DFT results

Q: What does HSE06 ΔSCF on r2SCAN+rVV10 geometries give for a C atom (bonded to H, N and 2 C; one of 2 alike) of intact adsorbed SiH3(NiPr2) on hydroxylated m-HfO2(-111) with terminal and bridging OH coverages of 2.3 and 2.3 nm⁻² (areal coverage of 0.76 per square nanometer) (remark: its lab check passed, but had no case like this)?
A: The C 1s core-electron binding energy (CEBE) from the adsorbate-free substrate's vacuum level on a scale anchored to one measured line is 290.62 eV.

Q: What does HISS + transition-state theory with a kT/h prefactor give for a vacant oxygen site near the boundary between (11-20)-oriented ZnO and its amorphous Al2O3 overlayer (3.8 Å into the ZnO from interface 1, total charge +1, reaction: H in the O vacancy → the vacancy + H on a nearby anion) (remark: one path at one site in one model; the products have a lower arrangement; not checked against measurements)?
A: The base-10 logarithm of the reverse rate constant (s⁻¹) including zero-point energy at 125 °C is -1.7 and the base-10 logarithm of the reverse rate constant (s⁻¹) including zero-point energy at 400 °C is 4.5.

Task: estimate the RPBE on r2SCAN+rVV10 geometries result for the short-circuited Ru(0001)/Pca2_1-Hf0.5Zr0.5O2(111)/Ru(0001) heterostructure (6 cation planes thick, ordered alloy, hcp Ru strained to fit the film, abrupt single-domain model, polarization counted from cubic fluorite, with 1 O removed for each outermost cation at its top interface, polarized away from the top interface) (remark: not checked against measurements).
Answer: electric field across the film thickness (negative when opposing the polarisation) 2.5 MV/cm

Task: estimate the GGA-PBEsol result for the band of the skeletal bend at CH bonded to two C (mixed with the skeletal bend at C bonded to two C and Si; the 3rd highest in wavenumber of 3 such; one mode per cell) at the reacting site after the step O-H* + SiPh(OMe)3 → O-SiPh(OMe)2* + MeOH on amorphous SiO2 with 4.1 OH per nm² (1.5 nm² cell) (remark: not checked against measurements; one small patch, and a learned potential made the glass; the product may have lower forms).
Answer: IR intensity per cell from the dynamic dipole normal to the surface 0.7 km/mol

Q: What does r2SCAN+rVV10 give for the band of the rock of SiH3 bonded to Si (2 modes per cell) at the reacting site after the step Si2H6(g) → SiH3* + SiH3* (at the two atoms of one dimer (bare Si and bare Ge)) on otherwise H-covered Si(001)-2×1 (2.4 nm² cell) (remark: the product may have lower forms)?
A: The relative weight of the specified vibration in the band is 79 %.

Task: estimate the r²SCAN result for an O atom (bonded to 1 In and 3 Zn; 3.55 Å from the defect) at an O vacancy (charge 0; the missing O was bonded to 1 In, 1 Ga and 1 Zn; nearest metals In at 1.6 Å, Ga at 1.7 Å, Zn at 2.2 Å, Zn at 3.0 Å and Ga at 3.6 Å) in amorphous InGaZnO4 (remark: not checked against measurements; a learned potential made the glass; with the core hole its sign may differ).
Answer: O 1s binding energy shift without final-state effects, relative to the O average in the defect-free film -0.36 eV and O 1s binding energy shift without final-state effects, relative to the same atom in the absence of the defect 0.11 eV

Task: estimate the transition-state theory on optB88-vdW//r2SCAN+rVV10 result for the reaction [C2H3O2]* + HfCpCl3 → Cl* + [C2H3O2]Hf(C5H5)Cl2* (HfCpCl3 = trichloro(cyclopentadienyl)hafnium) at a full inhibitor layer of acetic acid (bound by AcOH → C2H3O2* + ½ H2; 7.6 per nm²) on clean Ru(0001) (1.57 nm² periodic slab, gas held at 10 Pa) (remark: not checked against measurements; a higher saddle may lie on the way; a product has no bond to the surface, and might desorb; with estimated vibrations).
Answer: log10(k_rev/s⁻¹) at 250 °C -14.9

Task: estimate the r2SCAN+rVV10 result for polar orthorhombic (Pca21) ZrO2 with Be on 6.25% of the cation sites and compensating vacancies on 3.12% of the O sites (stress-free, one quasi-random Zr30Be2O62 cell).
Answer: effective coordination number of beryllium 3.0, mean Be bond length 1.562 Å, effective coordination number of zirconium 6.6, mean Zr bond length 2.139 Å, effective coordination number of oxygen 3.1 and mean O bond length 2.081 Å

Q: What does r2SCAN ΔSCF on HSE06 geometries give for a Si atom (bonded to 4 Si at 2.34 to 2.36 Å; 2.6 Å from the defect's centre; 7.8 Å into the Si from the interface) at interstitial H (charge -1; 8.1 Å into the Si from the interface) in a stack of Si3N4/Si(001) (remark: atoms' shifts narrowly missed their lab check; one small model of the interface; the frozen core made Si's shifts 12% too large in test molecules)?
A: The Si 2p XPS chemical shift from the mean binding energy inside the defect-free silicon is -0.49 eV.

Q: What does RPBE at r2SCAN's lattice give for S incorporated on the C sublattice paired with vanadium incorporated on the Si sublattice in 4H-SiC (4H polytype, charge +2, Cs but nearly C3v symmetry, atom: the defect's S, with 3 Si and 1 V as neighbours)?
A: The Einstein frequency along the stiffest axis (all other atoms fixed) is 393 cm-1.

Task: estimate the GGA-PBEsol result for a 3-atom In cluster on bare α-Al2O3(0001) (lowest form found, unreacted with the surface) (remark: the same calculation in r2SCAN+rVV10 missed its lab check; the flat form isn't level).
Answer: binding energy per atom relative to isolated adatoms (positive = bound) 0.38 eV, reaction energy for cluster(N) → cluster(N−1) + isolated adatom, all adsorbed 0.32 eV and E_bind per atom, free-atom reference (positive = stable) 2.01 eV

Task: estimate the GGA-PBEsol result for Si-doped t-ZrO2 (P42/nmc, 6.25% Si on cation sites) (lattice-matched to the polar phase's (001) plane under +2% biaxial strain, own minimum-energy orientation, cation disorder from a single Zr30Si2O64 SQS) (remark: not checked against measurements; the tetragonal cell is distorted, and is tetragonal only on average).
Answer: shortest pseudocubic lattice parameter 5.017 Å, second-longest pseudocubic lattice parameter 5.139 Å and longest pseudocubic lattice parameter 5.396 Å

Q: What does r2SCAN+rVV10 give for a rearranged form of bare β-Si3N4(0001), after replacing 5.3 N per nm² by 3 F each (1.50 nm² cell) (remark: a rebuilt layer, which a real surface needn't reach)?
A: The average Bader atomic charge before the modification, for lifted surface Si bonded to 3 of the added F is 3.07 e, the mean Bader charge after the modification, lifted surface Si bonded to 3 F of the added atoms is 3.35 e, the average pre-modification Si–N bond distance over the unbroken backbonds of lifted surface Si coordinated to 3 added F is 1.703 Å and the final mean length of the Si–N back bonds that survive modification, for surface Si lifted and bonded to 3 added F is 1.738 Å.

Q: What does optB88-vdW//rev-vdW-DF2 give for Al(CH3)I2* dissociation into AlI2* and CH3* on Mo(111) (remark: the same calculation in rev-vdW-DF2 missed its lab check)?
A: The reaction barrier measured from the adsorbed reactant is 0.55 eV and the transition-state energy referenced to the vapor-phase reactant is -3.39 eV.

Task: estimate the r2SCAN-D4//ωB97X-D3(BJ) result for the gas-phase dissociative electron attachment e⁻ + C2F5Cl → CF2Cl⁻ + CF3 (parent molecule: chloropentafluoroethane) (remark: not checked against measurements).
Answer: 0 K thermochemical threshold energy 1.71 eV

Q: What does HSE06 on r2SCAN+rVV10 geometries give for a 3-layer stack of H-MoTe2 in AbA BcB CaC stacking (stacking listed bottom to top, anions in uppercase) (remark: not checked against measurements)?
A: The average electrostatic potential at the atoms of layer 2 relative to those of layer 1 (layers numbered from the bottom) is -43.0 mV and the average electrostatic potential at the atoms of layer 3 relative to those of layer 2 (layers numbered from the bottom) is -58.7 mV.

Task: estimate the r2SCAN+rVV10 result for wurtzite AlN with Mg on 8.33% of the cation sites and Hf on 8.33% of the cation sites (stress-free, one quasi-random Al40Mg4Hf4N48 cell, uniform polarization reversal through the layered hexagonal structure) (remark: this method missed its lab check; real films switch at far lower fields).
Answer: forward-switching intrinsic Ec, from the steepest gradient of the energy–polarization path 21.5 MV/cm and theoretical intrinsic coercivity from the steepest slope of the polarization-reversal path, backward 20.4 MV/cm

Q: What does r2SCAN+rVV10 give for a surface Cu atom (bonded to 9 Cu, and to N of the adsorbate; 0.1 Å above the adsorbate-free surface's top heavy atom) beside reacted N2O (split into N2 (on Cu) and O (on Cu)) on clean Cu(111) (areal coverage of 1.14 per square nanometer) (remark: other products may be lower)?
A: The Cu-Cu bond length (min) is 2.50 Å, the longest Cu–Cu bond is 2.59 Å and the d(Cu–N_ads) is 2.00 Å.

Q: What does HSE06 on r2SCAN geometries give for an O atom (bonded to 1 In, 2 Ga and 1 Zn; to 1 In, 1 Ga and 1 Zn without the defect; 2.62 Å from the defect) at interstitial H (charge -1; as a hydroxyl; nearest metals Ga at 2.4 Å, Zn at 2.4 Å, Ga at 2.6 Å, In at 2.8 Å and Zn at 2.9 Å) in amorphous mixed oxide of indium, gallium and zinc in the atomic proportions 2:2:1 (remark: such values missed their lab check; a learned potential made the glass; it may ionize in a larger cell; metals trap two of the electrons, and in HSE06 such forms are almost never as stable as charge +1)?
A: The oxygen-17 quadrupolar coupling C_Q is -3.24 MHz.

Q: What does HSE give for Cd on Al's site in wurtzite AlN [P63mc] (net spin 1 μB at charge 0 and 0 μB at charge -1)?
A: The trap level Et − Ev (0/-1) is 0.99 eV and the trap depth Ec − Et (0/-1) is 4.61 eV.

Q: What does DFT-LDA give for the 8-formula-unit anatase TiO2 cell containing 4 F_O and 1 titanium vacancy (V_Ti) (most stable configuration found, fully relaxed cell, P2 symmetry, ideal anatase axes with a ≤ b) (remark: the same calculation in r2SCAN+rVV10 missed its lab check)?
A: The soft-mode frequency along the a axis is 81 cm-1, the polar soft-mode frequency ωSM along b is 81 cm-1, the soft TO mode frequency for E ∥ c is 368 cm-1, the soft-mode fraction of the ionic dielectric constant along a is 0.09, the fraction of the b-axis ionic permittivity due to the soft mode is 0.09 and the relative weight of the soft mode in the phonon part of the permittivity (E ∥ c) is 0.38.

Task: estimate the rev-vdW-DF2 result for the surface step TiBr2* + H* ⟶ TiBr* + HBr* on Al3Ti(110) terminated by Al (remark: this method puts whole depositions too far uphill; the program warned about an electronic state).
Answer: ΔE of reaction with adsorbates at infinite separation 2.00 eV